Simulation summary

- ordered ZnSe0.5Te0.5 in R3m, (0001) plane strained biaxially by -1.2%: DFT (PBEsol) (remark: doubtful) mean in-plane normal stress in the tension-positive convention -1.509 GPa
- ordered GaP0.5As0.5 in Pmn21, +2% (001) biaxial strain, out-of-plane dimension fixed: r2SCAN meta-GGA mean nearest-neighbor separation 2.411 Å, shortest Ga nearest-neighbour distance 2.392 Å, maximum distance from Ga to its first-shell neighbors 2.484 Å
- Nb2Cr2CN in P4mm, -1.5% uniaxial strain along [100]: DFT (PBEsol) average volume per atom 11 Å³ per atom
- GaIn5N6 in P31m: PET-OMAD-S (machine-learned potential) B_0 137 GPa
- As2Cd2O7 in Fd-3m: MACE-MPA-0 (machine-learned potential) (remark: without LO-TO splitting) maximum zone-center phonon frequency (no LO-TO splitting) 683 cm⁻¹
- ordered SnSe0.25Te0.75 in P4/mmm: DFT (PBEsol) lowest zone-centre optic mode frequency (negative when imaginary) -48.63 cm⁻¹
- rock-salt HgS: MACE-MPA-0 (machine-learned potential) arithmetic mean of the Voigt and Reuss shear moduli 20.24 GPa, VRH Young's modulus 55.31 GPa, single-crystal elastic constant C11 91.77 GPa, single-crystal elastic constant C12 57.56 GPa, single-crystal elastic constant C44 22.65 GPa, Hill-averaged Poisson ratio 0.366
- FeO9P3Rb in R3: r2SCAN meta-GGA maximum local spin moment 3.690 μ_B